First-principles data

reaction Ru(CO)2* → Ru(CO)* + CO* on Ru/Si-terminated CsCl-type RuSi(110) precovered with 8.2 SiCl per nm², slab cell with a surface area of 0.97 nm² / optB88-vdW//rev-vdW-DF2 (remark: the same calculation in rev-vdW-DF2 missed its lab check on clean surfaces' barriers; the layer has a lower arrangement that the search missed; the barrier may be too high, as the path starts above the reactants' lowest state; the surface itself rearranges; the layer rearranges into a higher form than its reference, and a lower one may exist; the search may have missed a lower arrangement of the layer; the layer is metastable; no saddle was found on the path) / coverage-induced shift of the proposed path's energy maximum (vs. clean surface, gas-phase reference): 0.70 eV
step SiH(CH3)3* → Si(CH3)3* + H* on hfac-precovered Ru(0001) (1.3 hfac/nm²), 1.59 nm² cell, hfac: hexafluoroacetylacetonate / r2SCAN+rVV10//rev-vdW-DF2 (remark: the same calculation in rev-vdW-DF2 missed its lab check on clean surfaces' barriers; no saddle was found on the path; the clean surface's value is doubtful; the clean surface's cell may differ in width) / coverage-induced shift of the proposed path's energy maximum (vs. clean surface, gas-phase reference): -1.01 eV